[r²SCAN] α-quartz silicon dioxide [P3_221, No. 154], Ga_Si–H_i, q = 0 (remark: such values missed their lab check): initial-state O 1s binding-energy shift from the perfect crystal (one atom 1.0 Å from the defect's centre) = 1.72 eV, initial-state O 1s binding-energy shift from the perfect crystal (one atom 1.9 Å from the defect's centre) = -0.67 eV, initial-state O 1s binding-energy shift from the perfect crystal (one atom 2.5 Å from the defect's centre) = -0.70 eV, initial-state Si 2p binding-energy shift from the perfect crystal (one atom 2.6 Å from the defect's centre) = 0.55 eV, initial-state O 1s binding-energy shift from the perfect crystal (one atom 2.6 Å from the defect's centre) = -0.65 eV, initial-state O 1s binding-energy shift from the perfect crystal (one atom 3.1 Å from the defect's centre) = 0.46 eV
[r²SCAN+rVV10//rev-vdW-DF2] SiHF3 on Mo(111) (remark: the same calculation in rev-vdW-DF2 missed its lab check on binding energies; some starts fell apart, so it may be short-lived): harmonic free energy of adsorption at 10 Pa (200 °C) = 0.61 eV, harmonic free energy of adsorption at 10 Pa (300 °C) = 0.83 eV, harmonic free energy of adsorption at 10 Pa (400 °C) = 1.04 eV
[DD-RSH-CAM + a hydrogenic model with r²SCAN's band mass] zincblende zinc telluride, Na_i center (remark: a lower state may be missing; spin-orbit coupling matters here, and is left out; this method missed its lab check): transition level above valence band (+1/0) = 2.79 eV, transition level below conduction band (+1/0) = 0.02 eV
[RPBE//r²SCAN+rVV10] Si0.5Ge0.5(100)-(2×1), one Cl per dimer atom, with 4.9 Cl per nm² then replaced by F, 1.23 nm² supercell (remark: a rebuilt layer, which a real surface needn't reach; one random arrangement of the alloy; r2SCAN+rVV10 missed its lab check on level shifts): shift of the vacuum level from the unmodified surface (against the potential deep in the slab) = -0.16 eV
[RPBE] fcc platinum, interstitial fluorine diffusion, path: the lowest for long-range travel (remark: the same calculation in PBEsol missed its lab check): migration volume (positive if pressure raises the barrier) = 1.0 Å³, slope of the migration barrier with tensile biaxial strain in the (111) plane (minimum over orientations) = -96 meV/%, slope of the migration barrier with tensile biaxial strain in the (111) plane (maximum over orientations) = 74 meV/%, slope of the migration barrier with tensile strain under uniaxial stress along [100] (minimum over orientations) = -9 meV/%, slope of the migration barrier with tensile strain under uniaxial stress along [100] (maximum over orientations) = 10 meV/%
[harmonic transition-state theory on RPBE//rev-vdW-DF2] the reaction CH3NCH2* + O* → CH3NCH* + OH* on Ru(0001): log10 of the forward rate constant in s⁻¹ (200 °C, per site at unit coverages) = 0.6, log10 of the forward rate constant in s⁻¹ (300 °C, per site at unit coverages) = 2.8, log10 of the forward rate constant in s⁻¹ (400 °C, per site at unit coverages) = 4.4, log10 of the backward rate constant in s⁻¹ (300 °C, per site at unit coverages) = 3.8
[ωB97M-V/SMD//B3LYP-D4] wet chemical oxidation of the Si-Si bond of SiH2(OH)-SiH(SiH3)2 (Si cluster model) with aqueous H2O2, microsolvated by 3 additional H2O, c(etchant) = 1 mol/L, oxidation in multiple steps (remark: this method missed its lab check; the change with temperature is unreliable): Gibbs energy barrier at 80 °C (largest rise from the reactants or any minimum reached first) = 102.0 kJ/mol, log10 of the Eyring rate per bond in s⁻¹ (80 °C, 1 mol/L of etchant) = -2.2
[r²SCAN+SOC] HfNi2Si2 [I4/mmm], r2SCAN structure: ballistic conductance per area (across the (001) plane) = 0.903 ×10¹⁵ S/m², ballistic conductance per area (across the (100) plane) = 0.691 ×10¹⁵ S/m², ballistic conductance per area (across the (110) plane) = 0.660 ×10¹⁵ S/m², ballistic conductance per area (across the (101) plane) = 0.736 ×10¹⁵ S/m², ballistic conductance per area (across the (111) plane) = 0.672 ×10¹⁵ S/m²
[BEEF-vdW on rev-vdW-DF2 geometries] (111) face of bare copper, ordered monolayer of the phosphonic acid C11H25O3P (R-PO(OH)2 → RPO3H* + ½ H2, R = undecyl), 5.21 molecules per square nanometre, with 2 in the computational cell (remark: not checked against measurements): reaction energy per molecule (from the uncoated surface and the gas, negative if favourable) = -1.31 eV, work function of the uncoated surface = 4.99 eV
[r²SCAN ΔSCF on r²SCAN+rVV10 geometries] hydroxylated m-HfO2(-111) slab with 2.3 singly coordinated and 2.3 bridge-bonded OH groups per nm² of surface, Si atom (bonded to N and 3 C) of intact adsorbed trimethyl(pyrrolidino)silane, adsorbate coverage of 0.76 per nm² (remark: its lab check passed, but had no case like this): core-level Si 2p3/2 binding energy (from the vacuum level of the adsorbate-free surface, calibrated to one measured line) = 105.91 eV
[PW6B95-D3(BJ)//ωB97X-D3(BJ)] pre-reactive complex in the gas-phase reaction of WCl5 with (CH3)3CNH2 forming W((CH3)3CNH)Cl4 and HCl, total electron spin 1/2 (remark: not checked against measurements; strong spin-orbit coupling is left out): enthalpy at 298 K relative to the separated reactants = -127.8 kJ/mol
[r²SCAN+rVV10] Al adatom on W(110) (remark: this method missed its lab check on barriers): hopping diffusion barrier in the easiest direction = 0.598 eV
[PBEsol with a finer k-mesh on r²SCAN+rVV10 geometries] (001)-oriented polar orthorhombic Hf0.5Zr0.5O2 (space group Pca2_1) between short-circuited titanium-terminated TiN(111) electrodes, 8 cation planes thick, ordered alloy, at -2% biaxial strain, rock-salt TiN strained to fit the film, abrupt single-domain model, polarization counted from cubic fluorite (remark: the same calculation in r2SCAN+rVV10 missed its lab check; includes any change in the interface's bonding): change in the electron barrier on polarization switching (pointing away from the electrode minus toward it) = 0.33 eV
[TASK on r²SCAN geometries] Fd-3m Ge_(1−x)As_x with x = 1.56% (6.8×10²⁰ substitutional As atoms per cm³), neutral dopants in a periodic supercell, undoped r2SCAN lattice parameters, without SOC, CBM taken at L (remark: not checked against measurements): energy of the conduction valley at Γ relative to the band edge (undoped host) = -0.077 eV, change on doping in the energy of the conduction valley at Γ relative to the band edge = -0.022 eV, energy of the conduction valley at 0.81 of the way from Γ to X relative to the band edge (undoped host) = 0.439 eV, change on doping in the energy of the conduction valley at 0.81 of the way from Γ to X relative to the band edge = -0.014 eV
[harmonic transition-state theory on RPBE//rev-vdW-DF2] the reaction Ti(cyclo[CCHCHCHCHCH])* → Ti* + cyclo[CCHCHCHCHCH]* on Si-terminated C54-TiSi2(111) (remark: only an estimate, as no saddle converged): log10 of the forward rate constant in s⁻¹ (200 °C) = 4.9, log10 of the forward rate constant in s⁻¹ (300 °C) = 6.6, log10 of the forward rate constant in s⁻¹ (400 °C) = 7.8, log10 of the backward rate constant in s⁻¹ (300 °C, per site at unit coverages) = 13.1
[HSE06 on r²SCAN geometries] amorphous indium zinc oxide with an atomic In:Zn ratio of 5:1, In atom (bonded to 5 O and 1 H; to 5 O without the defect; 1.92 Å from the defect) at interstitial H (charge -1; as H on metal; nearest metals In at 1.9 Å, In at 1.9 Å, In at 2.1 Å, In at 3.0 Å and In at 3.2 Å) (remark: such values missed their lab check, which had only other elements; a learned potential made the glass; usually not the lowest form at this charge): quadrupole coupling C_Q of ¹¹⁵In = -109 MHz